Calculated properties

With r2SCAN+D3(BJ), we obtain for a neutral vacant Cl site (site 3 of 3) in C3Se2Cl4 (P2_1/m) (36-atom cell, chemical potentials of the pure elements) a formation energy E_f of 2.8 eV.
Calculations on a Nb-on-vanadium substitution in V2Ca3O8 (C2/m) (substituted fraction x = 1/8) with WC (remark: doubtful: it includes the strain energy of another functional's geometry) yield a substitution energy of 0.0 eV.
Calculations on Al5InAs6 (C2) with PBEsol yield a polycrystalline longitudinal sound velocity of 5.383 km s⁻¹, a vt (polycrystal) of 3.008 km s⁻¹ and a Debye temperature derived from elastic moduli of 347.5 K.
Calculations on the neutral H interstitial in ordered Sr0.25Ca0.75Au (P4/mmm) (32-atom supercell) with HSE06 yield a density of states within about 0.4 eV of the Fermi energy of 0.503 states/eV per atom.
With PBEsol, we obtain for Ni4Co (R-3m) a density of states within about 0.4 eV of the Fermi energy of 1.344 states/eV per atom, a spin polarization P close to the Fermi level of -64.30 % and a largest local spin magnetic moment μ_spin of 1.693 μB.
Calculations on a neutral native Bi interstitial in Bi (P6_3/mmc) (32-atom cell, chemical potentials of the pure elements) with MACE-MPA-0 (machine-learned potential) (remark: doubtful) yield a formation energy E_f of 0.1 eV.
Calculations on PdMgCa (Pnma) with HSE06 yield a calculated bandgap energy of 0.0 eV.
With BEEF-vdW, we obtain for Al8RhRu3 (Immm) a calculated bandgap energy of 0.0 eV.
Calculations on RaAg2SnS4 (I222) with PET-MAD-S 1.6 (machine-learned potential) (remark: without LO-TO splitting) yield a highest-frequency Γ mode without LO–TO splitting of 322 1/cm.
With mBEEF, we obtain for a neutral H vacancy (site 2 of 2) in Li3RhH4 (Cmcm) (48-atom cell) a total spin magnetic moment of the cell of 1 μB and a largest local spin magnetic moment μ_spin of 0.361 μB.
Calculations on Al3GaIn2Sb6 (P-4m2) with HSE06 yield a calculated widest band gap in the vicinity of the Fermi level of 1.136 eV and a calculated E_LUMO − E_HOMO of 1.136 eV.
Calculations on MgLa2MnO6 (R-3) with HSE06 yield a calculated widest band gap in the vicinity of the Fermi level of 3.912 eV, a calculated E_LUMO − E_HOMO of 3.912 eV and a largest local spin magnetic moment μ_spin of 2.718 μB.
With r2SCAN+D3(BJ), we obtain for Hf2Ti2VSe10 (C2/m) a mean layer spacing of 6.131 Å.
Calculations on Cu substituting for Cd in CdSiP2 (I-42d) (1 in 8) with r2SCAN+SOC yield a substitution energy of 1.0 eV.
Calculations on the (11-20) surface of Zn2HgS2Se (P3m1) (film thickness 4.0 Å) with LDA yield an E_vac − E_CBM of 3.8 eV.
With r2SCAN, we obtain for a neutral vacant O site (3-fold site) in FeBaS2O8 (P-3) (36-atom cell, chemical potentials of the pure elements) a formation energy E_f of 2.8 eV.